Calculated properties

ordered PbHgS1.5Se0.5 (space group P3m1) (at p = 1.5 GPa) was studied in GGA-PBE, where its hole mass (harmonic mean over directions) equals 0.245 m_e. Within PET-OMAD-S (machine-learned potential), SrPbSiGeO6 (space group Pmmm) (ε_biax = +1.5% in the (001) plane) is found to have an energy relative to the unstrained cell of 6.370 meV/atom and a mean in-plane stress, positive in tension of 6.245 GPa. Within PET-MAD-S 1.6 (machine-learned potential), CuBi (space group P63/mmc) (+3.6% [1-100] uniaxial strain, lateral dimensions fixed) (remark: without LO-TO splitting) is found to have a top optical phonon of 176 cm-1. Mo2Re2S5Se3 (space group Pm) (+1.6% uniaxial strain along [010]) was studied in PBE+D3(BJ), where its volume equals 18.0 Å³/atom.